| Compound | Symmetry | System | Functional | Remark | Result | experiment |
|---|---|---|---|---|---|---|
| NiPtO4 | P-3m1 | -3% uniaxial strain along [0001] | optB88-vdW | doubtful: the gap is so narrow that the bands may be inverted | harmonic average of the effective mass of holes over crystal directions 2.502 m_e | - |
| C₄H₁₀N₄S₂ | P1̄ | 4 GPa | rVV10 | doubtful | harmonic average of the effective mass of holes over crystal directions 1.951 m_e | - |
| Sc2Al2GaN5 | R-3m | - | DFT (PBEsol) | - | harmonic average of the effective mass of holes over crystal directions 0.657 m_e; polycrystalline shear modulus in the Voigt-Reuss-Hill approximation 144.0 GPa; Young's modulus (Voigt–Reuss–Hill average) 358.0 GPa; elastic modulus C11 469.3 GPa; elastic modulus C12 133.1 GPa | - |
| LuLaO₃ | Pnma | - | DFT (PBEsol) | - | harmonic average of the effective mass of holes over crystal directions 1.100 m_e | - |
| C₉H₆FNO₃S | P1̄ | - | HSE12s | doubtful | harmonic average of the effective mass of holes over crystal directions 3.591 m_e | - |
| ScBiSn₂Se₂S₃ | Cm | (001)-plane biaxial strain: +1.2% | DFT (r2SCAN) | - | harmonic average of the effective mass of holes over crystal directions 0.341 m_e; strain energy 1.986 meV per atom; ⟨σ∥⟩ (tension positive) 1.034 GPa | - |
| Y₂SeO₆ | I4̄2m | in the Y₂SO₆ lattice | DFT (PBEsol) | doubtful: two programs disagree under PBEsol | harmonic average of the effective mass of holes over crystal directions 1.865 m_e | - |
| AlInPAs | P3m1 | -1.5% strain applied along the [11̄00] axis | r2SCAN+D3(BJ) | - | harmonic average of the effective mass of holes over crystal directions 0.248 m_e; strain energy 1.747 meV per atom; uniaxial stress σ (positive in tension) -1.533 GPa | - |
| Rb₂TeCl₄Br₂ | I4/mmm | - | DFT (r2SCAN) | - | harmonic average of the effective mass of holes over crystal directions 1.322 m_e | - |
| Sn2S3Se | P3m1 | +1% biaxial strain in the (0001) plane | r2SCAN+rVV10 | - | harmonic average of the effective mass of holes over crystal directions 0.537 m_e | - |
| CdMgTe₂ | P4̄m2 | - | GLLB-SC | - | harmonic average of the effective mass of holes over crystal directions 0.366 m_e | - |
| AuRb₂Cs₃SbP | R3m | - | MS0 | - | harmonic average of the effective mass of holes over crystal directions 1.116 m_e | - |
| C₈O₄S₂ | Pca2₁ | - | rVV10 | - | harmonic average of the effective mass of holes over crystal directions 2.340 m_e | - |
| hexagonal Ge2Bi2Te5 | P-3m1 | -2.4% biaxial strain in the (0001) plane | rev-vdW-DF2 | - | harmonic average of the effective mass of holes over crystal directions 0.093 m_e; strain energy 8.687 meV per atom; ⟨σ∥⟩ (tension positive) -1.877 GPa | - |
| TlI-type SnS | - | (010)-plane biaxial strain: +1% | LMBJ | - | harmonic average of the effective mass of holes over crystal directions 0.174 m_e | unstrained SnS (orthorhombic, Pnma): hole mass 0.95 m_e (density-of-states) |
| AlLiS₂ | I4̄2d | - | DFT (r2SCAN) | - | harmonic average of the effective mass of holes over crystal directions 0.761 m_e | - |
| Zn₂Be₂MgS₅ | R3m | - | DFT (r2SCAN) | - | harmonic average of the effective mass of holes over crystal directions 0.565 m_e | - |
| ZnTe | P6422 | -3% biaxial strain in the (10-10) plane | AM05 | - | harmonic average of the effective mass of holes over crystal directions 0.088 m_e; strain energy 15.25 meV per atom; ⟨σ∥⟩ (tension positive) -3.335 GPa | unstrained ZnTe (phase not stated): hole mass 0.6 m_e (300 K, zincblende and wurtzite not distinguished) |
| PtLuLiGe | F4̄3m | - | DFT (PBEsol) | - | harmonic average of the effective mass of holes over crystal directions 0.223 m_e; polycrystalline shear modulus in the Voigt-Reuss-Hill approximation 47.87 GPa; Young's modulus (Voigt–Reuss–Hill average) 126.1 GPa; elastic modulus C11 152.7 GPa; elastic modulus C12 96.38 GPa | - |
| InAl₃S₄F₄ | P3m1 | - | rVV10 | - | harmonic average of the effective mass of holes over crystal directions 2.069 m_e; polycrystalline shear modulus in the Voigt-Reuss-Hill approximation 16.32 GPa; Young's modulus (Voigt–Reuss–Hill average) 42.73 GPa; elastic modulus C11 87.98 GPa; elastic modulus C12 35.97 GPa | - |
| PbCaSr | Pnma | strained +1.2% in shear between [010] and [001] | DFT (PBEsol) | doubtful: the gap is so narrow that the bands may be inverted | harmonic average of the effective mass of holes over crystal directions 0.202 m_e | - |
| Si2H4O2SSe | Pc | - | DFT (PBEsol) | - | harmonic average of the effective mass of holes over crystal directions 2.866 m_e | - |
| SrO₂ | C2/c | strained +0.75% in shear between [010] and [001] | DFT (r2SCAN) | doubtful: the differences between the cells may be largely numerical noise or rounding | harmonic average of the effective mass of holes over crystal directions 1.833 m_e | - |
| YZrSbO6 | P-31m | - | DFT (r2SCAN) | doubtful | harmonic average of the effective mass of holes over crystal directions 2.489 m_e | - |